DFT results

(101)-oriented ThCr2Si2-type BaRu2As2 surface (I4/mmm), 7.8 Å thick
functional: r2SCAN
work function: 4.17 eV

Y6Rh4Zn3Au3 intermetallic (Amm2)
functional: HLE17
density of electronic states g(E) within roughly 0.4 eV on either side of the Fermi level: 0.640 states/eV per atom

CuGaSn (R-3m), (10-11) surface, 11.0 Å film
functional: TASK
work function: 4.11 eV

magnesium rhodium zinc germanide MgRh4Zn2Ge (P4/mmm)
functional: r2SCAN
volume per atom: 13.6 Å³/atom

Cs2NiBr5 (I4mm), (100) surface, 11.3 Å film
functional: HISS
electron affinity χ: 6.11 eV

WIr2Ga intermetallic (P4/mmm), (110) face, 4.0 Å thick
functional: r2SCAN+SOC
density of electronic states g(E) within roughly 0.2 eV on either side of the Fermi level: 0.924 states/eV per atom

Pt9CuIn2 intermetallic (P4/mmm), neutral interstitial C, cell size N_atoms = 24
functional: LDA
density of electronic states g(E) within roughly 0.4 eV on either side of the Fermi level: 0.721 states/eV per atom

magnesium aluminum oxide MgAl10O16 (R3m), neutral Mg-on-Al antisite defect (site 3 of 6), 27-atom cell, chemical potentials of the pure elements
functional: PBEsol
E_f: 2.72 eV

RhPt2Zn intermetallic (I4/mmm), neutral Pt-site vacancy, cell size N_atoms = 32
functional: PBEsol
remark: doubtful
total magnetic moment per cell: 0.000 μ_B

NbW2Mo intermetallic (Fm-3m)
functional: PBEsol
density of electronic states g(E) within roughly 0.2 eV on either side of the Fermi level: 0.388 states/eV per atom
Fermi-surface average of vF: 7.929 10⁵ m/s

Pb3SeTe2 (C2/c), (010) surface, 6.7 Å film
functional: HSE06
theoretical Eg (direct): 0.525 eV

(100)-oriented CrB-type VB surface, 4.5 Å thick
functional: PET-OMAD-S (machine-learned potential)
surface energy σ: 4.28 J m⁻²

HfPd4In3 (I4/mmm), neutral Pd-on-Hf antisite, 32-atom cell
functional: r2SCAN
mean radial displacement of the defect's first coordination shell (positive outward): 0.081 Å
maximum host-atom displacement: 0.160 Å

SrAg4 intermetallic (I4/mmm), (100) face, 4.3 Å thick
functional: HSE06
remark: doubtful
electron affinity χ: 3.61 eV

GeSeTe (Pmm2), 2D slab, 3 monolayers
functional: r2SCAN+D3(BJ)
density of electronic states g(E) within roughly 0.2 eV on either side of the Fermi level: 0.262 states/eV per atom

Fe3Ni8 intermetallic (C2/m), (001) face, 8.6 Å thick
functional: HSE06
remark: doubtful: it includes the strain energy of another functional's geometry
surface energy σ: 2.24 J m⁻²

La2AuGe, (110) film, about 10 Å thick (on the ordered crystal's own axes), with Lu for the outermost La
functional: PBEsol
density of electronic states g(E) within roughly 0.2 eV on either side of the Fermi level: 0.910 states/eV per atom

yttrium palladium antimonide YPd6Sb4 (P-6m2), Bi dopant on a Sb site (6-fold site), sublattice concentration 1/12
functional: HSE06
density of electronic states g(E) within roughly 0.4 eV on either side of the Fermi level: 0.328 states/eV per atom

tantalum oxide Ta2O5 (Cmmm), Ag dopant on a Ta site, sublattice concentration 1/8
functional: DD-RSH-CAM
theoretical largest spacing between adjacent energy levels near the Fermi level: 1.772 eV
theoretical energy gap between occupied and unoccupied states: 0.990 eV
lab value: undoped Ta2O5 (phase not stated): band gap 3.9 eV

BaHfAs2O8 (P-3)
functional: MACE-MPA-0 (machine-learned potential)
G_VRH: 19.68 GPa
isotropic Young's modulus in the Voigt–Reuss–Hill (VRH) scheme: 49.83 GPa
single-crystal elastic constant C11: 66.85 GPa
single-crystal elastic constant C12: 6.85 GPa
single-crystal elastic constant C13: 30.55 GPa
single-crystal elastic constant C33: 51.11 GPa

yttrium platinum zinc silicide Y3PtZn3Si2, slab model of the (10-10) surface, ≈12-Å-thick layer, indices in the ordered crystal's lattice basis
functional: HSE06
density of electronic states g(E) within roughly 0.2 eV on either side of the Fermi level: 0.350 states/eV per atom

lanthanum zinc platinum oxide La2ZnPtO6 (P21/c), (010) face, 11.4 Å thick
functional: HISS
theoretical bandgap energy: 2.65 eV

YCo3Cu2 intermetallic (P6/mmm), Ir dopant on a Co site, sublattice concentration 1/18
functional: PBEsol
density of electronic states g(E) within roughly 0.4 eV on either side of the Fermi level: 0.911 states/eV per atom
spin polarization around the Fermi energy: -49.93 %
total magnetic moment per cell: 20.92 μ_B
maximum local spin moment: 1.378 μ_B

KClF2 (R-3m), (11-20) surface, 13.0 Å film
functional: LDA
ionization potential (IP): 6.47 eV

barium titanium fluoride BaTiF6 (R-3m), (11-20) face, 7.4 Å thick
functional: r2SCAN
theoretical Eg (direct): 5.340 eV

NbRh2Al intermetallic (P4/mmm), (110) face, 6.1 Å thick
functional: LDA
density of electronic states g(E) within roughly 0.2 eV on either side of the Fermi level: 0.678 states/eV per atom

(100)-oriented Pb2SeTe surface (I41/amd), 6.3 Å thick
functional: LDA
electron affinity χ: 3.52 eV

SiTe2 (Ibam)
functional: r2SCAN0
theoretical bandgap energy: 1.60 eV

Au4CuInSn6 intermetallic (R3), Li dopant on an Au site (site 1 of 4), sublattice concentration 1/8
functional: MACE-MPA-0 (machine-learned potential)
substitutional energy: -0.20 eV

barium copper silicide BaCu2Si (R-3m), Li dopant on a Cu site, sublattice concentration 1/16
functional: vdW-DF-C09
density of electronic states g(E) within roughly 0.4 eV on either side of the Fermi level: 0.440 states/eV per atom

CsNaC2 (Pbcm), neutral C vacancy (5-fold site), 32-atom cell
functional: PBEsol
remark: doubtful: a label or description may not fit the structure that was computed
total magnetic moment per cell: 2 μ_B

Co4Ni4CuRu5 intermetallic (Pm)
functional: HSE06
density of electronic states g(E) within roughly 0.4 eV on either side of the Fermi level: 0.426 states/eV per atom
spin polarization around the Fermi energy: -15.80 %
maximum local spin moment: 2.244 μ_B